First-principles data

Calculations on a surface O atom (bonded to 2 Hf, and to Hf of the adsorbate; 0.1 Å below the adsorbate-free surface's top heavy atom) beside intact adsorbed HfCp(NMe2)3 on fluorinated (001) surface of monoclinic HfO2 with a bridging F coverage of 7.6 nm⁻² (coverage 0.95 per nm²) with r²SCAN on r²SCAN+rVV10 geometries (remark: one of several forms of this termination; the surface is metastable, as it has a lower form) yield a ground-state Bader charge of O of -1.29 e and a Bader atomic charge q(O) in the core-hole final state, hole charge counted of -0.78 e.
Calculations on the band of the antisymmetric Ru-C stretch of CH bonded to two C and Ru (mixed with the skeletal bend at CH bonded to two C and Ru; 2 modes per cell) at the reacting site after the step RuCp2 → Ru(C5H5)* + C5H5* on bare Ir(111) (1.0 nm² cell) with rev-vdW-DF2 (remark: the product may have lower forms) yield a mean bond distance of the stretching bonds of 2.242 Å.
With DFT-PBEsol, we obtain for Pb-doped Sr5Ti4O13 (Ruddlesden-Popper phase, 2 Sr replaced per 2 formula units) (lowest arrangement found, stress-free, space group P-1, the ideal Ruddlesden-Popper cell's axes a ≤ b, single domain at 0 K and fixed strain) (remark: the same calculation in r2SCAN+rVV10 missed its lab check; a very soft mode makes the permittivity uncertain along one axis; functionals disagree over twofold along one direction) a Tr(ε_static)/3 of 334, an ε_a(0) of 770, a static dielectric tensor component ε_bb of 123 and a zero-frequency relative permittivity for E ∥ c of 110.
Calculations on HCOOH* → HCOO* + H* on Ru(10-15) already carrying 8.9 × 10¹⁴ CO/cm² (1.35 nm² cell) with optB88-vdW//rev-vdW-DF2 (remark: the same calculation in rev-vdW-DF2 missed its lab check on clean surfaces' barriers; the layer rearranges into a higher form than its reference, and a lower one may exist; the search may have missed a lower arrangement of the layer) yield a forward barrier E_a,fwd, referenced to the adsorbed reactant of 0.48 eV.